According to ωB97X-D3(BJ), an intermediate of the gas-phase ligand exchange Ni(acac)2 + Al(CH3)2Cl → Ni(acac)Cl + Al(acac)(CH3)2 (triplet, with both the old and the new bonds; acac: acetylacetonate) has a Hirshfeld group charge Q of the atoms originating from the first reactant of 0.16 e and a total spin population on the atoms of the first reactant of 1.95. According to ωB97X-D3(BJ), the reactant complex of the gas-phase reaction MoCp2 + cyclo[NHSiH2NHSiH2] → MoH(cyclo[NSiH2NHSiH2])Cp2 (triplet; second reactant: a molecular model of a silazane ring of two Si; surface modeled: silicon nitride) has a Hirshfeld group charge Q of the atoms originating from the first reactant of 0.04 e and a total spin population on the atoms of the first reactant of 1.96.